compound, space group, case, functional, remark, result, expt.
Nb4O5, P4_2/nmc, "+2.4% biaxial strain in (100), no Poisson relaxation", r²SCAN, -, "density of states within about 0.4 eV of the Fermi level 0.343 states/eV per atom; energy relative to the unstrained cell 21.99 meV/atom; mean in-plane stress, positive in tension 12.15 GPa", -
TaVS4, P2/c, -, v2-sregTM, -, density of states within about 0.4 eV of the Fermi level 0.648 states/eV per atom, -
TiNbCo2Cu, Ama2, -, optPBE-vdW, -, density of states within about 0.4 eV of the Fermi level 0.859 states/eV per atom, -
CoPdAu2In, P3m1, "+2% uniaxial strain along [0001], other dimensions held", HISS, -, "density of states within about 0.4 eV of the Fermi level 0.330 states/eV per atom; largest spin moment on one atom 2.060 μB; energy relative to the unstrained cell 4.418 meV/atom; uniaxial stress, positive in tension 3.381 GPa", -
Ti2WNbO8, C222, -, LAK, -, density of states within about 0.4 eV of the Fermi level 0.445 states/eV per atom, -
W2Mo2NbCrC6, Cm, -, GGA-PBEsol, -, density of states within about 0.4 eV of the Fermi level 0.344 states/eV per atom, -
Pb3Ba, R-3m, +0.8% equibiaxial strain in (0001), MS2, -, density of states within about 0.4 eV of the Fermi level 0.500 states/eV per atom, -
In2Cu9Ge, P4/mmm, -, GGA-PBEsol, -, density of states within about 0.4 eV of the Fermi level 0.306 states/eV per atom, -
MoW2NbS8, Pmm2, -, GFN1-xTB (tight binding), -, density of states within about 0.4 eV of the Fermi level 0.391 states/eV per atom; shear modulus (Hill average) 27.05 GPa; Young's modulus (Hill average) 70.14 GPa; Poisson's ratio (Hill average) 0.297, -
TaSn4S6Se4, P3m1, -, optB86b-vdW, -, density of states within about 0.4 eV of the Fermi level 0.196 states/eV per atom, -
C12H16Cl2AuN4O2, P-1, -, r²SCAN+D3(BJ), "doubtful: a missing or small moment may come from starting with too little spin, or none", density of states within about 0.4 eV of the Fermi level 0.074 states/eV per atom, -
Ta2Sn2SSe7, P3m1, -0.8% equibiaxial strain in (0001), MS0, -, density of states within about 0.4 eV of the Fermi level 0.309 states/eV per atom, -
InAg2SbSe4, Cccm, -, GGA-PBEsol, -, density of states within about 0.4 eV of the Fermi level 0.252 states/eV per atom; energy relative to the I-4m2 order -9.455 meV/atom, -
SnHf3Se7Te, P3m1, "+2.4% biaxial strain in (0001), no Poisson relaxation", r²SCAN+rVV10, "doubtful: the average over energy may be far from the value at the Fermi level itself, and can even change the other way", density of states within about 0.4 eV of the Fermi level 0.109 states/eV per atom, -
manganese(III) fluoride, Pm-3m, spins antiparallel between neighbouring (001) planes, GGA-PBEsol, -, density of states within about 0.4 eV of the Fermi level 0.209 states/eV per atom; largest spin moment on one atom 3.598 μB; energy relative to the ferromagnetic start 81.76 meV per Mn atom, "MnF3 (monoclinic, C2/c): ordered moment = 4 μB (for Mn, 4.2 K)"
Cr3U2Si, P6_3/mmc, -, r²SCAN, -, density of states within about 0.4 eV of the Fermi level 1.346 states/eV per atom, -